Task: estimate the r2SCAN meta-GGA result for In_i in amorphous Ti37Al27C36 (optimized from starting points in the largest free-volume pockets, avg. over sites) (remark: a learned potential made the glass).
Answer: m_In at the local minimum 0.0 μ_B and nearest-neighbor distance of In in the relaxed structure 2.53 Å